With HSE06, we obtain for Lu₆TeS₁₂ [R3̄] a cell volume per atom of 22.8 Å^3/atom.
Calculations on barium tantalum oxide (BaTa₂O₆) [P4/mmm] with LAK yield a calculated lowest direct bandgap of 3.296 eV. When BaTa2O6 (tetragonal, P4/mbm) is measured, the band gap is 3.8 eV.
Calculations on lithium indium gallium sulfide (Li₂InGaS₄) [I4̄] with RPA@r2SCAN yield a formation energy of -1.25 eV atom⁻¹.
Calculations on intermetallic Nb₂VCu [Ama2] with HSE06 yield a calculated E_g of 0.00 eV.
Calculations on intermetallic AlZrIn₆ [P4/mmm] with MGGAC yield a D(E) averaged from about 0.2 eV below to about 0.2 eV above E_F of 0.381 states/eV per atom.
Calculations on copper aluminum gallium oxide (Cu₃AlGa₂O₆) [C2/m] with MACE-MPA-0 (machine-learned potential) yield a formation energy of -1.70 eV atom⁻¹.
With HSE06, we obtain for intermetallic LaY₄Au [P4/mmm] (remark: doubtful: it relaxed to a cell whose proportions differ from the given one's by over 8%) a bulk modulus B_0 of 43 GPa.
Calculations on platinum selenide (Pt₃Se₈) [R3̄] with HISS yield a cell volume per atom of 20.6 Å^3/atom.
With CHGNet 0.3.0 (machine-learned potential), we obtain for B₂Al₄P₅As [P3m1] ((0001) in-plane biaxial strain of +1.5%) (remark: without LO-TO splitting) a top zone-centre optical mode of 679 cm^-1.
Calculations on Ag₂BeGeTe₄ [I4̄2m] with LDA yield a D(E) averaged from about 0.2 eV below to about 0.2 eV above E_F of 0.284 states/eV per atom.
With PBEsol, we obtain for Sr2AlTaO6 [I4/m] (remark: without LO-TO splitting) a top zone-centre optical mode of 856 cm^-1.
With PET-MAD-S 1.6 (machine-learned potential), we obtain for lead tin sulfide (Pb₃SnS₄) [R3̄m] (at 8 GPa) (remark: without LO-TO splitting) a top zone-centre optical mode of 276 cm^-1.
With PET-OMat-S (machine-learned potential), we obtain for intermetallic LiCuZn₂ [Immm] a bulk modulus B_0 of 77 GPa.
Calculations on BeAlB [F-43m] with HSE06 (remark: doubtful) yield a calculated E_g of 0.24 eV.
Calculations on SnMoVTiS₈ [P2/m] with r2SCAN+D3(BJ) yield a magnetic moment of 0.21 μ_B/atom.
Calculations on magnesium lead selenide (MgPbSe₂) [P3̄m1] with r2SCAN yield a cell volume per atom of 25.1 Å^3/atom.